formula	space group	system	functional	average displacement of first-nearest-neighbor atoms away from the defect site [angstrom]	maximum change in position of a host atom [angstrom]
Ir2ZnSi2	P-3m1, no. 164	neutral Si monovacancy (VSi), 30-atom cell	PBE	0.353	0.876
YCo2Ge2	I4/mmm	neutral Co vacancy, 25-atom cell	PBEsol	-0.258	0.264
ZrTi2N3	P-3m1, no. 164	neutral Zr monovacancy (VZr), 24-atom cell	PBEsol	0.042	0.086
Ni4AuCuSn2	R-3m	neutral Ni-on-Sn antisite, 32-atom cell	r2SCAN	-0.066	0.269
γ-brass Au5Cd8	-	neutral Au monovacancy (VAu) (12-fold site), 26-atom cell	r2SCAN	-0.003	0.609
TaNb2C3	I4/mmm	neutral C vacancy (next to 2 Nb and 4 Ta), 30-atom cell	r2SCAN	0.077	0.101
Ti3Mo3Al2C4	P3m1, no. 156	neutral Ti monovacancy (VTi) (site 1 of 3), 48-atom cell	PBE	0.034	0.059
ScInZr2N4	R3m	neutral Zr vacancy (site 2 of 2), 32-atom cell	r2SCAN	0.116	0.122
CuAl3	P-3m1, no. 164	neutral Al monovacancy (VAl) (next to 12 Al), 36-atom cell	PBEsol	-0.037	0.044
BeZn3S3Se	P3m1, no. 156	neutral Zn monovacancy (VZn) (site 2 of 3), 32-atom cell	PBEsol	-0.102	0.127
Si3GeO8	Cmmm, no. 65	neutral O monovacancy (VO) (site 2 of 3), 24-atom cell	r2SCAN	-0.167	0.660
TaMo2ReS8	Pmm2	neutral S vacancy (site 2 of 4), 24-atom cell	r2SCAN+rVV10	-0.030	0.044
Al2B3N4P	Cm	neutral N vacancy (next to 4 B), 30-atom cell	PBEsol	0.223	0.340
NbWAl6	Cmmm	neutral Al vacancy (site 2 of 3), 32-atom cell	r2SCAN	-0.055	0.183
W2S3Te	P3m1, no. 156	neutral W monovacancy (VW) (next to 3 S and 3 Te), 24-atom cell	PBE+D3(BJ)	-0.047	0.260
In3AsSb2	Cm, no. 8	neutral As-on-Sb antisite defect (AsSb), under +2.25% of biaxial strain in the (001) plane, 30-atom cell	PBEsol	-0.137	0.146
Al2AsSb	P-4m2, no. 115	neutral Al monovacancy (VAl), 32-atom cell	PBEsol	-0.308	0.518
NaLiNb2O6	R3, no. 146	neutral Li monovacancy (VLi), 40-atom cell	r2SCAN	0.116	0.151
ZrW2	Fd-3m, no. 227	neutral W monovacancy (VW), 24-atom cell	r2SCAN	-0.065	0.075
Pb2ZrTiO6	Pmm2, no. 25	neutral Ti-on-Pb antisite defect (TiPb), 30-atom cell	PBEsol	-0.081	0.747
Pb4SSe3	Pmmm, no. 47	neutral S monovacancy (VS), 32-atom cell	PBEsol	-0.033	0.044
gray Se	-	neutral monovacancy (VSe), 27-atom cell	r2SCAN+D3(BJ)	-0.332	0.409
TaNb2CN2	P-6m2	neutral Nb-on-Ta antisite, under +1.5% of biaxial strain in the (0001) plane (on the ordered crystal's own axes), 24-atom cell	PBEsol	0.011	0.012
Rh2O3(III)-type In2O3	-	neutral In monovacancy (VIn) (site 1 of 2), 40-atom cell	r2SCAN	0.191	0.407